Simulation summary

Ca2Sc4SiS5 (space group P2/m) by r2SCAN meta-GGA → V/N 19.8 A^3/atom